Calculated properties

Crystal & Symmetry & System & Theory & Result \\
\hline
GdAs & Fm-3m & - & optB88-vdW & local spin moment on Gd 6.93 μ_B \\
C15 GdFe2 & Fd-3m & - & vdW-DF3-opt2 & local spin moment on Gd 7.24 μ_B; local spin moment on Fe 1.86 μ_B \\
perovskite GdScO₃ & - & r²SCAN-relaxed geometry & PBEsol with its own U and V & local spin moment on Gd 6.78 μ_B \\
Gd₂CuO₄ & I4/mmm & - & PBE0 & local spin moment on Gd 6.86 μ_B; local spin moment on Cu 0.66 μ_B \\